First-principles data

At the DFT (r2SCAN) level, hexagonal niobium tin boride Nb2SnB (P63/mmc) shows a volume of 16.4 A^3/atom.